Formula; Symmetry; Case; Functional; Result
CoAgCu3; R3m; -; BEEF-vdW; calculated band gap 0.0 eV
orthorhombic W4IrPt3; Fmm2, #42; -; DFT-r2SCAN; "lattice constant a 5.495 Å; lattice constant b 8.961 Å; lattice constant c 9.874 Å; density 20.67 g/cm³; mean distance to the nearest neighbour 2.746 Å; shortest distance from W to its first shell of neighbours 2.743 Å"
trigonal BaMnO2; P3_121, #152; -; DFT-PBEsol; formation energy -2.1 eV per atom
orthorhombic TiNiSi; Pnma; +1% uniaxial strain along [100]; OFR2; calculated band gap 0.0 eV